Calculated properties

Within HSEsol, BaAl2H2 (P-3m1, No. 164) is found to have a DOS within ~0.2 eV of EF of 0.036 states/eV per atom, a G_VRH of 41.22 GPa, a polycrystalline Young's modulus (Hill) of 94.52 GPa, an elastic stiffness constant C11 of 126.3 GPa, an elastic stiffness constant C12 of 22.84 GPa and an elastic stiffness constant C13 of 21.36 GPa. Within r2SCAN, MgPbZnSnTe4 (P2/m, No. 10) is found to have a lowest optical phonon frequency at Γ (imaginary shown as negative) of -33.12 cm⁻¹.